Computed values

compound & method & remark & result \\
\hline
a-As$_{17}$Sb$_{24}$Se$_{51}$Te$_{8}$ & r²SCAN+rVV10 & a learned potential made the glass; this method failed its lab check; its conductivities tend to be low & Allen-Feldman thermal conductivity (100 K) 0.142 W/(m K); Allen-Feldman thermal conductivity (150 K) 0.150 W/(m K); Allen-Feldman thermal conductivity (200 K) 0.153 W/(m K); Allen-Feldman thermal conductivity (250 K) 0.155 W/(m K); Allen-Feldman thermal conductivity (400 K) 0.157 W/(m K); Allen-Feldman thermal conductivity (500 K) 0.157 W/(m K) \\
a-(Li$_{2}$O)$_{0.247}$(B$_{2}$O$_{3}$)$_{0.753}$ & r²SCAN+rVV10 & a learned potential made the glass & harmonic heat capacity (500 K) 1.37 J/(g K); harmonic heat capacity (600 K) 1.48 J/(g K) \\